Computed values

With DFT-PBEsol, we obtain for the (11-20) surface of Li2NbBiO6 [R-3] (7.8 Å film) a mean NN distance of 1.935 Å, a film thickness t from the outermost nuclear positions of 7.118 Å and a minimum nearest-neighbour distance of 1.767 Å.
Calculations on ordered Ge₁.₅Si₁.₅N₄ [P6̄] with DFT-PBEsol yield an a of 7.832 Å and a lattice constant c of 2.994 Å.
With DFT-PBE, we obtain for Al₃N₆ScY₂ [C2/m] an average volume per atom of 11.1 Å^3/atom.
Calculations on ordered Mg₀.₄Zn₀.₆O [R3m] with RPBE yield a theoretical largest gap near E_F of 1.365 eV and a theoretical gap between the highest occupied and lowest unoccupied levels of 1.365 eV. As measured, Mg0.4Zn0.6O (alloy, wurtzite, P63mc) has an optical gap of 4.35 eV (film, 298 K, direct-gap plot, excitonic edge, barrier layer, optical transmittance).
With rev-vdW-DF2, we obtain for a free-standing 2D crystal of rhombohedral graphite (carbon) (3-layer) a cleavage energy E_cl of 0.39 J m-2.
Calculations on As₄Sc₃Th [Pm3̄m] with DFT-PBEsol yield a formation energy of -1.32 eV/atom.
With DFT-PBE, we obtain for the (110) vanadium monoboride surface [Fm3̄m] (10.6 Å thick film) a theoretical energy band gap of 0.00 eV. In the lab, bulk VB (Cmcm) shows a band gap of 0 eV (metallic, no gap).
Calculations on AuPt [P4/mmm] with PW91 yield an average volume per atom of 16.9 Å^3/atom.
With DFT (LDA), we obtain for a free-standing 2D crystal of ordered InSe₀.₅S₀.₅ [R3m] (2-layer) (remark: doubtful) an IP of 5.90 eV.
With DFT (LDA), we obtain for a thin film exposing the (110) face of MgPd (film thickness ~9 Å) (remark: doubtful) a DOS near E_F (about ±0.2 eV) of 0.426 states/eV per atom.
With DFT-PBE, we obtain for the (10-10) surface of Re2N [P63/mmc] (7.4 Å film) a mean NN distance of 2.125 Å, a film thickness t from the outermost nuclear positions of 6.929 Å and a minimum nearest-neighbour distance of 2.108 Å.
Calculations on Sb₂SeTe₂ [P2₁/m] with DFT-PBE yield a Debye temperature (elastic) of 135.6 K.